DFT results

monoclinic ordered Cd₀.₅Hg₀.₅S₀.₂₅Se₀.₇₅ (Pm) was studied in HSE06, where its hole effective mass (harmonic mean over directions) equals 0.203 mₑ and its ΔE_mix vs. Pm Cd₄SSe₃ and Pm Hg₄SSe₃ equals 1.051 meV/atom.
Within GGA-PBEsol, triclinic CsMgBeF₅ (P1) (remark: without LO-TO splitting) is found to have a highest Γ-point phonon frequency of 921 cm^-1.